Calculated properties

3C-silicon carbide in F-43m (uniaxial ε_[001] = -3%, ε<sub>⊥</sub> = 0) was studied in DFT (PBEsol), where its directionally averaged hole effective mass (harmonic mean) equals 0.495 mₑ, its strain energy equals 12.38 meV atom⁻¹ and its uniaxial stress σ (positive in tension) equals -11.86 GPa. In experiments on unstrained SiC (3C, F-43m), the hole mass is 0.45 m_e.
rock-salt calcium oxide in Fm-3m was studied in DFT (PBEsol), where its directionally averaged hole effective mass (harmonic mean) equals 0.815 mₑ.
Within vdW-DF, antifluorite Na2Se in Fm-3m (remark: doubtful) is found to have a directionally averaged hole effective mass (harmonic mean) of 0.848 mₑ.
Within MS2, KAs4O6Br in P6/mmm is found to have a directionally averaged hole effective mass (harmonic mean) of 1.107 mₑ.
Within WC, hexagonal NbKO<sub>2</sub> in P6<sub>3</sub>/mmc is found to have a directionally averaged hole effective mass (harmonic mean) of 0.529 mₑ.
rock-salt SrS in Fm-3m (+1% uniaxial strain along [001], other dimensions held) was studied in PW91, where its directionally averaged hole effective mass (harmonic mean) equals 0.525 mₑ.
trigonal GaInScN<sub>3</sub> in P3m1 was studied in DFT-LDA, where its directionally averaged hole effective mass (harmonic mean) equals 0.657 mₑ.